Calculated properties

* AsNO (space group No. 9), at the lattice parameters of PNO: DSH computed bandgap energy 5.74 eV